Calculated properties

| Formula | Space group | System | Functional | Remark | Result |
|---|---|---|---|---|---|
| beta-MgCl2 | No. 164 | - | PBEsol | - | hole conductivity effective mass (directional harmonic mean) 1.256 mₑ |
| In2GaAlO6 | No. 8 | - | LDA | doubtful | hole conductivity effective mass (directional harmonic mean) 2.041 mₑ |
| MgTiO3 | No. 8 | - | PBEsol | - | hole conductivity effective mass (directional harmonic mean) 1.751 mₑ |
| SnSi4C5 | No. 160 | +3% equibiaxial strain in (0001), other strain components zero | LAK | - | hole conductivity effective mass (directional harmonic mean) 0.636 mₑ; energy difference ΔE with respect to the unstrained lattice 30.98 meV per atom; mean biaxial stress (tension positive) 13.61 GPa |